With r2SCAN, we obtain for Cu$_{2}$S$_{2}$Se$_{2}$SnZn (space group C2, No. 5) a formation enthalpy of -0.52 eV atom⁻¹.

Calculations on CuF$_{4}$Na$_{2}$ (space group P2$_{1}$/c, No. 14) with HSE06 yield a formation enthalpy of -2.45 eV atom⁻¹.